Simulation summary

formula & symmetry & theory & remark & ΔH$_f$ [eV atom⁻¹] \\
\hline
Ba$_2$AlGeP & P2$_1$/m & hybrid DFT (HSE06) & doubtful: it includes the strain energy of another functional's geometry & -0.82 \\